r²SCAN predicts that rhombohedral trinickel carbide has a heat of formation of 0.05 eV/atom. Measurements on Ni3C (hexagonal, R-3c) find a formation enthalpy of 0.0933 eV/atom (298 K).